Computed values

One Ar atom in porous organosilicate glass (SiCOH) with two methyl groups to three Si (modelled as Si27C18O45H54) (at one cell's lowest site, centred 2.85 Å from the nearest atom of the undisturbed glass, closest contact Ar to H 2.89 Å, at rest) was studied in r2SCAN+rVV10 (remark: the glass is a bond-switching model), where its Ar Bader charge equals 0.00 e, its maximum host-atom displacement equals 0.19 angstrom and its strain energy stored in the glass equals 0.01 eV. $\mathrm{Ru_{i}}$ in rutile stannic oxide (space group P4$_2$/mnm, No. 136) (under the most favourable growth conditions for the dopant, Δμ_Ru = 0 eV relative to the elemental phase) was studied in r2SCAN with HSE06 band edges (remark: a lower state may be missing; an unsure finite-size correction; not checked against measurements), where its defect formation energy ΔH$_D$,q (q = +4, E$_F$ = E$_V$) equals -3.74 eV, its defect formation energy ΔH$_D$,q (q = +3, E$_F$ = E$_V$) equals -2.82 eV and its E$_{form}$ (E$_F$ at midgap) equals 1.45 eV. the surface step cyclo[C(CH$_2$CH$_3$)(SiCl)CHCHCHCH]* → cyclo[C(CH$_2$CH$_3$)(Si)CHCHCHCH]* + Cl* on the Ru/Si-terminated CsCl-type RuSi(110) surface was studied in optB88-vdW//rev-vdW-DF2 (remark: the same calculation in rev-vdW-DF2 missed its lab check), where its E$_a$ from the adsorbed reactant equals 0.76 eV. Within RPBE at r2SCAN's lattice, Al on Ga's site next to interstitial H in InGaZnO4 (space group P2/m) (Ga and Zn ordered in rows, charge +1, C1 but nearly Cs symmetry, local vibrational mode: the highest of 4, mainly a stretch of O-H) is found to have a harmonic vibrational wavenumber of 3553 cm⁻¹. As on Si's site next to a vacancy of C in 4H-SiC (space group P63mc) (4H polytype, charge 0, spin 1/2, on the hexagonal site of Si and the quasi-cubic site of C, about Cs symmetry, nucleus: Si with 3 C at 1.88 Å, with the most spin) was studied in hybrid DFT (HSE06), where its Voronoi atomic spin population ρ equals 0.405 electrons, its local s-channel spin population (PAW-sphere projection) equals 0.048 electrons, its atomic p spin population ρ$_p$ (PAW sphere) equals 0.151 electrons and its d-projected spin magnetization within the atom's PAW sphere equals 0.004 electrons. The reaction O-H* + Ru(EtCp)(dmpd) → O-Ru(EtCp)* + Hdmpd (Ru(EtCp)(dmpd) = (2,4-dimethylpentadienyl)(ethylcyclopentadienyl)ruthenium) at a full inhibitor layer of (dimethylamino)trimethylsilane (bound by SiMe3(NMe2) + H* → SiC3H9* + C2H7N; 0.7 per nm²) on SiOCH model surface of methylated a-SiO$_2$ (2.8 Si-CH$_3$/nm², 1.4 OH/nm²) (supercell area of 1.45 nm²) was studied in optB88-vdW//r2SCAN+rVV10 (remark: not checked against measurements; one patch of a glass that a learned potential made; the slab may have a lower form; the top may be a constrained point on the way into the layer), where its transition-state energy relative to the separated reactants equals 0.74 eV and its change in transition-state energy due to the inhibitor (inhibited − uninhibited, most favorable site on each) equals 0.62 eV. Within HSE06//r2SCAN+rVV10, the reaction F(g) → F(surface) on F adsorbed on clean InP(110), coverage 16.3 nm⁻² (cell area 1.47 nm²) (remark: r2SCAN+rVV10 missed its lab check on metals; a rebuilt layer, which a real surface needn't reach) is found to have a cumulative average reaction energy up to this coverage, starting from zero of -4.10 eV. Within B3LYP-D4/C-PCM with no outer waters, Co(NH$_3$)$_4$(OH)(H$_2$O)²⁺ (aq) (octahedral coordination, spin singlet) is found to have a shortest bond length from Co to ammonia of 1.934 Å, a longest bond length from Co to ammonia of 1.983 Å, a bond length R(Co–OH) of 1.888 angstrom and a Co–OH₂ distance of 1.993 angstrom. Within r2SCAN-D4//ωB97X-D3(BJ), the gas-phase dissociative electron attachment e⁻ + WO2H(OiPr) → WO2(OiPr) + H⁻ (remark: not checked against measurements) is found to have a thermochemical threshold E$_{th}$(0 K) of 2.74 eV. Within hybrid DFT (HSE06), Fe_W–V_Se complex in free-standing monolayer 2H-WSe$_2$ (remark: such sites, shapes and spins missed their lab check) is found to have a Fe Bader charge, charge state -1 of 0.90 e, a total spin moment, charge state -2 of 4 Bohr magnetons, a nearest-neighbour Fe–Se distance in charge state -2 of 2.42 angstrom and a Fe Bader charge, charge state -2 of 0.94 e. Within rev-vdW-DF2, Al(CH$_3$CH(CH$_3$)O)(CH$_3$) adsorbed at the (110) face of Al$_3$Ti with Al termination is found to have an adsorbate net charge from Bader charge analysis of -0.47 e, a work function change upon adsorption at one adsorbate per 1.4 nm² of -0.42 eV and an ω$_{max}$ of the adsorbate (harmonic) of 3022 cm⁻¹. Within r2SCAN+rVV10, a short-circuited SrRuO$_3$/BaTiO$_3$/SrRuO$_3$ (001) capacitor with a tetragonal P4mm film and SrO-terminated electrodes (17 cation planes thick, ending in TiO2, cubic perovskite SrRuO3 strained to fit the film, abrupt single-domain model, with Hf in place of all the outermost cations at its top interface, polarized away from the top interface, at the interface that the polarization points toward) (remark: not checked against measurements) is found to have an areal density of Ti(film)–O(electrode) contacts of 6.4 per nm², a minimum Ti(film)–O(electrode) interatomic distance d$_{min}$ of 1.83 angstrom, a ⟨d⟩ of Ti(film)–O(electrode) contacts of 1.83 angstrom, an areal density of O(film)–Sr(electrode) contacts of 25.4 per nm², a minimum O(film)–Sr(electrode) interatomic distance d$_{min}$ of 2.81 angstrom and a ⟨d⟩ of O(film)–Sr(electrode) contacts of 2.81 angstrom. interstitial F in the subsurface of Si-terminated tetragonal WSi$_2$(112) (1.2 F atoms/nm², lowest-energy site within 2.15 Å below the surface) was studied in r2SCAN+rVV10 on rescaled rev-vdW-DF2 geometries (remark: the same calculation in rev-vdW-DF2 missed its lab check on pure metals), where its absorption energy E$_{abs}$ of F referenced to HF(g) − 1/2 H$_2$(g) (negative when exothermic) equals 2.36 eV and its energy relative to the F adatom equals 4.37 eV. Within rev-vdW-DF2, Mo substituting for Si at the coincidence interface of tetragonal MoSi2(110) with two sheets of graphene (4:13 surface-cell matching with a 13.9° twist, graphene strained in plane by 2.1% and 1.8%, one antisite per 0.71 nm²) (remark: the same calculation in r2SCAN missed its lab check; an idealized interface, with no sites tried inside the graphene) is found to have a Rice-Wang change in the work of separation per antisite atom (negative if embrittling) (antisite atom on the graphene fracture surface) of 6.71 eV. Within DFT (r2SCAN), a Ga atom (bonded to 5 O; 2.41 Å from the defect) at interstitial H (charge -1; as a hydroxyl; nearest metals Ga at 2.4 Å, In at 2.5 Å, Ga at 2.6 Å, In at 2.6 Å and In at 2.7 Å) in amorphous oxide of In and Ga in the atomic ratio 2:1 (remark: not checked against measurements; a learned potential made the glass; metals trap two of the electrons, and in HSE06 such forms are almost never as stable as charge +1; without the cell's charged background, about 0.2 eV higher per unit of positive charge; with the core hole its sign may differ) is found to have an initial-state Ga 1s core-level shift (CLS) from the mean Ga binding energy in the defect-free film of 0.38 eV and a Ga 1s binding energy shift without final-state effects, relative to the same atom in the absence of the defect of 0.33 eV. the aqueous conversion of [Sn(C6H5N3)(OH)(H2O)2]⁺ (seesaw, singlet, ligand bound by 1 ring N, protonated at ring N) to [Sn(C6H5N3)(OH)(H2O)]⁺ (trigonal pyramidal, singlet, ligand bound by 1 ring N, protonated at ring N) (balanced by liquid water; ligand, in any protonation state: benzotriazole) was studied in ωB97M-V/SMD//B3LYP-D4 with 12 explicit outer waters and a learned potential's vibrations (remark: not checked against measurements; unsure by about 10 kJ/mol), where its standard-state Gibbs free energy change (25 °C) equals 9.0 kJ mol⁻¹. Within DFT (r2SCAN), an intact O$_2$ molecule in the interstitial space of amorphous In–Ga–Zn oxide (In/Ga/Zn = 4/2/3) (remark: a learned potential made the glass; not checked against measurements, and a related check on crystals missed) is found to have a standard deviation over sites beside voids of the effective correlation energy U of 0.17 eV. the gas-phase dissociation BMe2(OH2) → BMe2 + H2O was studied in CCSD(T)//ωB97X-D3(BJ) (remark: not checked against measurements), where its bond dissociation energy (BDE) at 0 K equals 0.18 eV. Within r2SCAN+rVV10, the reaction Al-N + H2O → Al-OH + H-N of one molecule with one Al-N bond in a-AlN (at one 1.83 Å bond picked as typical, with the attacked Al bonded to 4 N, and the leaving N to 4 Al at angles of 104°, 108° and 114° to the bond, in the product) (remark: a learned potential made the glass; other bonds change too; the molecule falls apart with no barrier; the attacked bond doesn't fully break) is found to have an attacked-Al Bader charge of 2.44 e, a partial charge (Bader) on the leaving N of -2.00 e, a Bader charge on the O atom of the molecule of -1.59 e and a Bader charge of the transferred hydrogen of 0.34 e. Within optB88-vdW//rev-vdW-DF2, the reaction BBB* → B2* + B* on Si-terminated MnP-type RhSi(011) (axes b < a < c) (remark: the same calculation in rev-vdW-DF2 missed its lab check) is found to have an E$_a$ from the adsorbed reactant of 0.90 eV. Within r2SCAN+rVV10, one Mo atom on free-standing monolayer 1H-MoS2 with one S vacancy in the upper face, at 2% biaxial tension (remark: this method missed its lab check; the top is a crossing of two electronic states) is found to have a ΔE$_{TS}$ for atom permeation, referenced to the gas-phase atom of -1.04 eV, an energy relative to bulk Mo at the transition state for passing through of 4.95 eV and an energy of the penetration transition state referenced to the adatom on the pristine sheet of 0.38 eV. Within r2SCAN+rVV10//rev-vdW-DF2, Ta(CH$_3$)$_3$(ads) on TaSi$_2$(10$\bar{1}$2) with Si termination (remark: the same calculation in rev-vdW-DF2 missed its lab check; the surface itself rearranges) is found to have an energy of formation from Ta(s), CH$_4$(g) and H$_2$(g) of 1.36 eV. Within HSE06 on r2SCAN+rVV10 geometries, wurtzite AlN with In on 16.7% of the cation sites ((0001) film at +1% biaxial strain, one quasi-random Al40In8N48 cell) (remark: this method missed its lab check) is found to have a theoretical bandgap (counting any defect levels) of 4.06 eV. Ti(NMe2)4 adsorbed on Si(100)-(2×1), with one H on each dimer atom (coverage 0.85 per nm², intact) was studied in r2SCAN+rVV10 (remark: not checked against measurements), where its E$_{ad}$ (negative values indicate attraction to the surface) equals -0.63 eV. interstitial Ir in a-SiCN:H with 39 at.% H (charge q = +1, average of all cells) was studied in PBEsol on r2SCAN geometries (remark: not checked against measurements; the glass is a bond-switching model; a lower path may be missing), where its migration barrier over 10 Å from the lowest-energy site equals 4.09 eV. gaseous In(OiPr) (name: isopropoxoindium) was studied in ωB97M-V//ωB97X-D3(BJ), where its contribution of indium 5p atomic orbitals to the molecular orbital holding the excess electron in the relaxed anion equals 97 % and its root-mean-square radius of the excess electron's orbital at the optimized anion geometry equals 3.0 angstrom. Within ωB97M-V//ωB97X-D3(BJ), gaseous SnMeBr2 (name: dibromo(methyl)tin) (remark: not checked against measurements) is found to have an ionization energy without geometry relaxation of 8.49 eV, an ionization energy (adiabatic) of 7.58 eV, a vertical electron affinity EA_v of 2.46 eV, an EA_ad of 3.18 eV and a vertical detachment energy (VDE) of the anion of 3.60 eV. Within r2SCAN+rVV10, the reaction Si2H6(g) → Si2H5* + H* (dissociative adsorption; Si2H5 goes to the Ge atom and H to the Si atom) at the two atoms of one dimer (bare Si and bare Ge) on clean Si$_{0.75}$Ge$_{0.25}$(001)-(2×1) surface of a layer commensurate with the silicon lattice (−1.0% in-plane strain) (surface supercell of 2.36 nm²) (remark: one random arrangement of the alloy) is found to have a d(Si–Ge) at the TS (bond formed) of 2.84 angstrom, a d(H–Si) at the TS (bond formed) of 1.58 angstrom, a transition-state interatomic distance of the Si–H bond broken in the reaction of 1.79 angstrom and a lower limit of the transition-state imaginary frequency of 115 cm⁻¹. gaseous AlMe3(PMe3)⁺ (doublet, cation of: trimethyl(trimethylphosphine)aluminium) was studied in ωB97X-D3(BJ), where its length of the shortest bond between central Al and ligand C equals 1.938 angstrom, its longest Al–C distance from the central atom to a ligand equals 2.374 angstrom, its Al–P separation equals 2.416 angstrom, its smallest angle between two Al–C bonds at the same Al atom equals 99 degrees, its widest C–Al–C angle equals 133 degrees and its smallest C–Al–P bond angle equals 97 degrees. Within DFT (r2SCAN), yttrium-doped Hf$_{0.5}$Zr$_{0.5}$O$_2$, monoclinic P21/c polymorph, 6.25% cation-site substitution, 1.56% of O sites vacant as compensation (Hf$_{15}$Zr$_{15}$Y$_2$O$_{63}$ SQS supercell, one configuration, matched to the polar phase's (001) plane at -2% biaxial strain, own lowest-energy orientation) (remark: not checked against measurements) is found to have a total energy difference with respect to the Pca2_1 ferroelectric film of -28.9 meV per formula unit. gaseous ZrCpCl⁻ (quartet, anion of: chloro(cyclopentadienyl)zirconium) was studied in ωB97M-V//ωB97X-D3(BJ) (remark: the doublet is spin-contaminated, so the true gap may differ much; a ground state's spin is unsure), where its doublet–quartet electronic energy gap (E$_D$ − E$_Q$) equals -0.03 eV. Within r2SCAN + T-matrix and Boltzmann transport, $\mathrm{Cu_{i}}$ in B4 zinc(II) oxide (direction-averaged, q = +1, n$_{def}$ = 1e20 cm⁻³, carrier-phonon scattering not included) (remark: this method missed its lab check on dopants that give free carriers; the defect's scattering is probably a little low) is found to have a phonon thermal conductivity at 300 K with mean free paths limited to 20 nm by boundary scattering of 8.64 W m⁻¹ K⁻¹, a phonon thermal conductivity at 300 K with mean free paths limited to 100 nm by boundary scattering of 14.3 W m⁻¹ K⁻¹ and a phonon thermal conductivity at 300 K with mean free paths limited to 1000 nm by boundary scattering of 20.2 W m⁻¹ K⁻¹.